With r2SCAN on HSE06 geometries, we obtain for F on C's site next to a vacancy of C in 4H-SiC [P63mc] (4H polytype, charge 0, spin 1/2, on the quasi-cubic site of C and the quasi-cubic site of C, about C1 symmetry, nucleus: C with 4 Si at 1.86 to 1.89 Å, 1.86 Å from the atom with the most spin) an integrated spin magnetization in the atom's Voronoi volume of 0.031 electrons.

With r2SCAN on HSE06 geometries, we obtain for an interstitial oxygen atom adjacent to zinc on a lattice site (Oᵢ–Zn_Si) in diamond cubic elemental silicon (charge -1, spin 1/2, about Cs symmetry, nucleus: Si with 4 Si at 2.36 to 2.37 Å, 3.87 Å from the atom with the most spin, mean of 2 alike) an integrated spin magnetization in the atom's Voronoi volume of 0.028 electrons.

With r2SCAN on HSE06 geometries, we obtain for F on O's site next to interstitial H in monoclinic HfO2 [P21/c] (charge -1, spin 1/2, on the O site with 3 Hf at a mean 2.08 Å, about C1 symmetry, nucleus: F with 1 H at 2.14 Å and 3 Hf at 2.18 to 2.27 Å, part of the defect, 2.19 Å from the atom with the most spin) (remark: this charge is never the stable one) an integrated spin magnetization in the atom's Voronoi volume of 0.007 electrons.

With PBEsol on HSE06 geometries, we obtain for an antimony substitutional on nitrogen (Sb_N) in beta-trisilicon tetranitride (charge +1, spin 1/2, on the N site with 3 Si at a mean 1.74 Å, about Cs symmetry, nucleus: Si with 4 N at 1.72 to 1.74 Å, 4.17 Å from the atom with the most spin, mean of 2 alike) (remark: this charge is never the stable one) an integrated spin magnetization in the atom's Voronoi volume of 0.005 electrons.

With HSE06, we obtain for Ge on Si's site next to a vacancy of O in α-quartz SiO2 [P3221] (charge -1, spin 1/2, about C1 symmetry, nucleus: Si with 3 O at 1.64 to 1.66 Å and 1 Ge at 2.62 Å, 2.62 Å from the atom with the most spin) (remark: a lower, rearranged state exists) an integrated spin magnetization in the atom's Voronoi volume of 0.336 electrons, a s-orbital spin population in the atom's PAW sphere of 0.101 electrons, a p-orbital spin population in the atom's PAW sphere of 0.092 electrons and a d-orbital spin population in the atom's PAW sphere of 0.007 electrons.